DFT results

According to r2SCAN+rVV10, the reaction SiH2Cl2(g) → SiHCl2* + H* (dissociative adsorption; SiHCl2 goes to the Ge atom and H to the Si atom) at the two atoms of one dimer (bare Si and bare Ge) on 2×1-reconstructed Si(001), otherwise H-terminated (surface cell area 2.36 nm²) (remark: this method missed its lab check on barriers) has an activation energy from the adsorbed state of 0.18 eV, a relative energy of the transition state (zero = separated reactants) of -0.21 eV, a reverse barrier of 2.01 eV and an overall kinetic barrier (largest cumulative energy climb between any state and a later one) of 0.18 eV. According to ωB97M-V//r2SCAN+rVV10 with a CCSD(T) cluster correction, the ligand transfer F* + Si(CH3)4 → CH3* + SiF(CH3)3, which hands CH3 to a top Si atom (originally bonded to 3 O and 1 F) on α-cristobalite SiO2(101) slab with a surface concentration of 4.9 F atoms per nm² (surface unit cell of 1.63 nm²) (remark: r2SCAN+rVV10 missed its lab check on barriers) has an activation energy from the adsorbed state of 2.76 eV, an apparent activation barrier relative to the separated reactants of 2.40 eV, a transition-state energy relative to the adsorbed products of 3.00 eV and an overall barrier including desorption (largest rise from any state to a later one) of 2.76 eV.